Cd₃SnS₃Se [P4/mmm], on the lattice of Cd3ZnS3Se
functional: DFT-LDA
density of states within about 0.2 eV of the Fermi level: 0.162 states/eV per atom

LiMgRh₈Zn₂Ga₄ [I4/mmm]
functional: MACE-MPA-0 (machine-learned potential)
volume: 13.9 Å³ per atom

YCuO3 [Pm-3m], on the lattice of LaCuO3
functional: TASK
theoretical band gap: 0.00 eV

SrZnO₂ [R3̄m]
functional: GGA-PBEsol
energy of formation: -2.05 eV per atom

MgNiO₂ [P4/mmm]
functional: TM
net moment: 0.50 μB per atom

ordered In₀.₆Ga₀.₄N [C2/m]
functional: PET-OMAD-S (machine-learned potential)
shear modulus (Hill average): 102.4 GPa
Young's modulus (Hill average): 258.1 GPa
Poisson's ratio (Hill average): 0.260
longitudinal speed of sound in a polycrystal: 6.248 km/s
transverse speed of sound in a polycrystal: 3.558 km/s
elastic Debye temperature: 523.6 K

Hf₂Co₃NiSi₄ [P4̄m2]
functional: GGA-PBEsol
lowest optical phonon at the zone centre (negative if imaginary): 89.48 cm⁻¹

ZrVCu2Ge4 [P4mm]
functional: GGA-PBEsol
lattice constant a: 3.675 Å
lattice constant c: 8.825 Å
density: 7.797 g/cm³
mean distance to the nearest neighbour: 2.544 Å

TiPtCoCu [Pmmm]
functional: mBEEF
remark: doubtful: it includes the strain energy of another functional's geometry
energy of formation: -0.52 eV per atom

Y₂Co₅Sb₂ [P4/mmm]
functional: r²SCAN
remark: doubtful
bulk modulus: 83 GPa

Ti2TeSe [P-6m2]
functional: BEEF-vdW
density of states within about 0.2 eV of the Fermi level: 0.686 states/eV per atom
mean Fermi velocity: 1.967 10⁵ m/s

FeCoPt₅ [R3m], +0.5% uniaxial strain along [0001]
functional: GGA-PBEsol
net moment: 0.89 μB per atom

ZrS [P4/nmm], +3% biaxial strain in the (110) plane
functional: HSE
theoretical band gap: 0.00 eV
observed: unstrained ZrS (NaCl type, Fm-3m): band gap 0 eV (a metal, no gap)

Bi₃SbSeTe₅ [R3m]
functional: GFN1-xTB (tight binding)
remark: without LO-TO splitting
top optical phonon: 215 cm⁻¹

Ag2CuAu9 [C2/m], +0.75% biaxial strain in the (100) plane
functional: HSE
density of states within about 0.4 eV of the Fermi level: 0.222 states/eV per atom
energy relative to the unstrained cell: 1.137 meV/atom
mean in-plane stress, positive in tension: 1.367 GPa

Nb₃Si₅C₈ [P3m1], at 2 GPa
functional: SevenNet-l3i5 (machine-learned potential)
volume: 11.7 Å³ per atom